Simulation summary

At the the study of a defect (r²SCAN, against HSE06's band edges) level, N on O's site in CaTa4O11 (space group P6322) shows a mid-gap defect formation energy in the most favourable chemical-potential limit of 1.88 eV.

At the the study of a defect (r²SCAN, against HSE06's band edges) level, Na<sub>i</sub> in GaMg<sub>2</sub>SbN<sub>4</sub> (space group Pmn2<sub>1</sub>) shows a mid-gap defect formation energy in the most favourable chemical-potential limit of 1.93 eV and a Na_i formation energy (E<sub>F</sub> at midgap, elemental Na reference) of 1.01 eV.

At the the study of a defect (r²SCAN, against HSE06's band edges) level, H<sub>i</sub> in ordered Hg<sub>0.75</sub>Cd<sub>0.25</sub>Se (space group Pmn2<sub>1</sub>) shows a mid-gap defect formation energy in the most favourable chemical-potential limit of 0.67 eV.

According to the study of a defect (r²SCAN+rVV10, against HSE06's band edges), Co<sub>i</sub> in hexagonal GaS has a mid-gap defect formation energy in the most favourable chemical-potential limit of 1.39 eV and an interstitial E<sub>f</sub> at E<sub>F</sub> = E<sub>g</sub>/2 (elemental chemical potential) of 1.39 eV.

According to the study of a defect (r²SCAN, against HSE06's band edges), S<sub>N</sub> in MoN<sub>2</sub> (molybdenum nitride) (space group P-6m2) has a mid-gap defect formation energy in the most favourable chemical-potential limit of 3.05 eV.

According to the study of a defect (r²SCAN, against HSE06's band edges), Co<sub>i</sub> in beta-GaN has a mid-gap defect formation energy in the most favourable chemical-potential limit of 4.48 eV and an interstitial E<sub>f</sub> at E<sub>F</sub> = E<sub>g</sub>/2 (elemental chemical potential) of 4.37 eV.

At the the study of a defect (r²SCAN+rVV10, against HSE06's band edges) level, Ca<sub>i</sub> in Ga<sub>2</sub>BiP (gallium bismuth phosphide) (space group I-42d) shows a mid-gap defect formation energy in the most favourable chemical-potential limit of 2.18 eV and an interstitial E<sub>f</sub> at E<sub>F</sub> = E<sub>g</sub>/2 (elemental chemical potential) of 0.03 eV.

At the the study of a defect (r²SCAN, against HSE06's band edges, with one trapped carrier's self-interaction removed) level, v<sub>Sc</sub> in cubic Sc<sub>2</sub>O<sub>3</sub> (space group Ia-3) shows a mid-gap defect formation energy in the most favourable chemical-potential limit of 2.12 eV.

At the the study of a defect (r²SCAN+rVV10, against HSE06's band edges) level, Sb<sub>Te</sub> in Zn<sub>2</sub>Cd<sub>2</sub>TeSe<sub>3</sub> (space group C2) shows a mid-gap defect formation energy in the most favourable chemical-potential limit of 0.92 eV and a defect formation energy at mid-gap on the lowest-energy site under the most favorable growth conditions of 0.92 eV.

According to the study of a defect (r²SCAN, against HSE06's band edges, with one trapped carrier's self-interaction removed), Zn<sub>Bi</sub> in La<sub>4</sub>Bi<sub>2</sub>O<sub>9</sub> (lanthanum bismuth oxide) (space group P1) has a mid-gap defect formation energy in the most favourable chemical-potential limit of 0.64 eV.

At the the study of a defect (r²SCAN+rVV10, against HSE06's band edges) level, Cl<sub>i</sub> in monoclinic GaTe shows a mid-gap defect formation energy in the most favourable chemical-potential limit of 1.71 eV and an interstitial E<sub>f</sub> at E<sub>F</sub> = E<sub>g</sub>/2 (elemental chemical potential) of -0.20 eV.

According to the study of a defect (r²SCAN+rVV10, against HSE06's band edges), H<sub>i</sub> in ordered Mg<sub>0.2</sub>Hg<sub>0.8</sub>S (space group I-4m2) has a mid-gap defect formation energy in the most favourable chemical-potential limit of 0.56 eV.

At the the study of a defect (r²SCAN, against HSE06's band edges) level, O<sub>i</sub> in Bi<sub>2</sub>ZrO<sub>5</sub> (bismuth zirconium oxide) (space group Pnma) shows a mid-gap defect formation energy in the most favourable chemical-potential limit of 1.69 eV and an interstitial E<sub>f</sub> at E<sub>F</sub> = E<sub>g</sub>/2 (elemental chemical potential) of 0.59 eV.

According to the study of a defect (r²SCAN, against HSE06's band edges, with one trapped carrier's self-interaction removed), Cl<sub>i</sub> in Ag<sub>3</sub>NSeO<sub>3</sub> (space group R3c) has a mid-gap defect formation energy in the most favourable chemical-potential limit of 2.56 eV and an interstitial E<sub>f</sub> at E<sub>F</sub> = E<sub>g</sub>/2 (elemental chemical potential) of 1.20 eV.

At the the study of a defect (r²SCAN, against HSE06's band edges) level, Fe<sub>Ge</sub> in chalcopyrite MgGeP<sub>2</sub> shows a mid-gap defect formation energy in the most favourable chemical-potential limit of 2.10 eV.

At the the study of a defect (r²SCAN, against HSE06's band edges) level, Ni<sub>i</sub> in B-type Dy<sub>2</sub>O<sub>3</sub> shows a mid-gap defect formation energy in the most favourable chemical-potential limit of 2.22 eV and an interstitial E<sub>f</sub> at E<sub>F</sub> = E<sub>g</sub>/2 (elemental chemical potential) of 2.22 eV.